HSE06 hybrid DFT gives the Si_N defect in wurtzite aluminum nitride (P6_3mc, hexagonal) (in its lowest form at each charge) (remark: not checked against measurements) a minimum eigenvalue of the elastic dipole tensor P(q = +1), electron chemical potential at the VBM (positive for a defect that expands the host) of 16.8 eV, a P_2 (principal elastic dipole components ordered P_1 ≤ P_2 ≤ P_3, positive = expansive), q = +1, E_F = E_VBM of 22.8 eV and an elastic dipole tensor, max. principal value (q = +1, E_F at VBM, > 0 for expansion) of 24.9 eV.
HSE06 hybrid DFT predicts that the (V_Si + V_Si) complex in diamond cubic silicon (in its lowest form at each charge) (remark: the spin is unsure) has a lowest eigenvalue of the elastic dipole tensor in charge state 0 (positive for lattice expansion) of -41.7 eV, an intermediate eigenvalue of the elastic dipole tensor in charge state 0 (positive for lattice expansion) of -6.6 eV and a largest principal value of the elastic dipole tensor in charge state 0 (positive for lattice expansion) of -4.0 eV.
r2SCAN meta-GGA predicts that the Pt_Si defect in zinc-blende Si0.5Ge0.5 (an ordered alloy, in its lowest form at each charge) (remark: not checked against measurements) has a minimum eigenvalue of the elastic dipole tensor P(q = +1), electron chemical potential at the VBM (positive for a defect that expands the host) of -2.2 eV, a P_2 (principal elastic dipole components ordered P_1 ≤ P_2 ≤ P_3, positive = expansive), q = +1, E_F = E_VBM of -1.4 eV and an elastic dipole tensor, max. principal value (q = +1, E_F at VBM, > 0 for expansion) of 6.2 eV.
HSE06 hybrid DFT predicts that the Ag_i defect in beta-silicon nitride (in its lowest form at each charge) (remark: not checked against measurements) has a minimum eigenvalue of the elastic dipole tensor P(q = +1), electron chemical potential at the VBM (positive for a defect that expands the host) of 1.6 eV, a P_2 (principal elastic dipole components ordered P_1 ≤ P_2 ≤ P_3, positive = expansive), q = +1, E_F = E_VBM of 8.7 eV and an elastic dipole tensor, max. principal value (q = +1, E_F at VBM, > 0 for expansion) of 8.7 eV.
HSE06 hybrid DFT gives the Ag_Hf defect in ordered Hf0.5Zr0.5O2 (Pc, monoclinic) (an ordered alloy, in its lowest form at each charge) (remark: not checked against measurements) a minimum eigenvalue of the elastic dipole tensor P(q = -3), electron chemical potential at the VBM (positive for a defect that expands the host) of 10.7 eV, a P_2 (principal elastic dipole components ordered P_1 ≤ P_2 ≤ P_3, positive = expansive), q = -3, E_F = E_VBM of 20.9 eV and an elastic dipole tensor, max. principal value (q = -3, E_F at VBM, > 0 for expansion) of 23.5 eV.
DFT (PBEsol) gives the (V_C + B_C) complex in 4H-silicon carbide (in the lowest form on its migration path) (remark: a rival form or path lies close; not checked against measurements) a minimum eigenvalue of the elastic dipole tensor P(q = -1), electron chemical potential at the VBM (positive for a defect that expands the host) of -10.1 eV, a P_2 (principal elastic dipole components ordered P_1 ≤ P_2 ≤ P_3, positive = expansive), q = -1, E_F = E_VBM of -0.3 eV and an elastic dipole tensor, max. principal value (q = -1, E_F at VBM, > 0 for expansion) of 18.9 eV.
r2SCAN meta-GGA gives the (H_i + N_O) complex in hafnium oxide (Pca2_1, orthorhombic) (in its lowest form at each charge) (remark: not checked against measurements) a lowest eigenvalue of the elastic dipole tensor in charge state 0 (positive for lattice expansion) of 1.3 eV, an intermediate eigenvalue of the elastic dipole tensor in charge state 0 (positive for lattice expansion) of 4.0 eV and a largest principal value of the elastic dipole tensor in charge state 0 (positive for lattice expansion) of 5.1 eV.
HSE06 hybrid DFT gives the P_O defect in wurtzite zinc oxide (P6_3mc, hexagonal) (in its lowest form at each charge) (remark: not checked against measurements) a minimum eigenvalue of the elastic dipole tensor P(q = -1), electron chemical potential at the VBM (positive for a defect that expands the host) of 12.3 eV, a P_2 (principal elastic dipole components ordered P_1 ≤ P_2 ≤ P_3, positive = expansive), q = -1, E_F = E_VBM of 12.3 eV and an elastic dipole tensor, max. principal value (q = -1, E_F at VBM, > 0 for expansion) of 13.0 eV.